AlNaS2 (space group R-3m, #166) by r²SCAN → average electron effective mass 0.42 m_e
CuCl3 (space group C2/m, #12), under uniaxial strain of -1.2% in the [001] direction by HISS → highest spin magnetic moment among all atomic sites 0.826 μB
AgAuCaGeTe4 (space group I-4) by PBEsol (remark: doubtful: the gap is so narrow that the bands may be crossed or inverted) → theoretical smallest direct gap 0.115 eV
AlGaNAs (space group Pmn21, #31), in the GaAlNP lattice by vdW-DF-C09 → average DOS within approximately ±0.2 eV of the Fermi level 0.087 states/eV per atom
CrRbKH5 (space group Pmmm, #47) by HSE06 (remark: not the ground state) → theoretical bandgap 3.2 eV
Ca2MgSe3 (space group P-3m1), on the lattice of Ca2MgS3 by HSE06 → theoretical smallest direct gap 3.897 eV
Pb3Fe2Mn (space group Cmmm, #65) by r²SCAN → net magnetic moment μ 1.5 μB per atom
VRuF6 (space group R-3) by r²SCAN → average DOS within approximately ±0.2 eV of the Fermi level 0.259 states/eV per atom, near-EF spin polarization 100 %, highest spin magnetic moment among all atomic sites 1.611 μB
CsGaAsH (space group P3m1) by r²SCAN (remark: doubtful) → static εr 11
Ti2C (space group R-3m) by GFN1-xTB (tight binding) → relative total energy (Fd-3m phase taken as zero) -1.66 meV/atom
Si3C (space group P3m1, #156), under 3 GPa by LDA → average DOS within approximately ±0.4 eV of the Fermi level 0.195 states/eV per atom
Al2PBi (space group I-42d), -3% uniaxial strain along [001] by r²SCAN → mean atomic volume 25 Å³/atom
Al5Ru (space group P4/mmm, #123) by PBEsol+DMFT → maximum PM-phase persistent d-shell moment 0.038 μB, highest instantaneous on-site magnetic moment of the d electrons 1.349 μB, QP mass enhancement 1.021
VO2At (space group Cmcm, #63), in the TaO2At lattice by HISS → theoretical bandgap 0.0 eV
PdMoTiHf (space group F-43m, #216), in the HfTiMoCu lattice by r²SCAN → average DOS within approximately ±0.2 eV of the Fermi level 0.394 states/eV per atom, average band velocity magnitude at EF 4.081 10⁵ m/s, ħω_p (directional average) 3.458 eV, ρ0λ averaged over transport directions 18.58 10⁻¹⁶ Ω m²
InCr2B2 (space group Cmmm, #65) by AM05 → average DOS within approximately ±0.2 eV of the Fermi level 0.725 states/eV per atom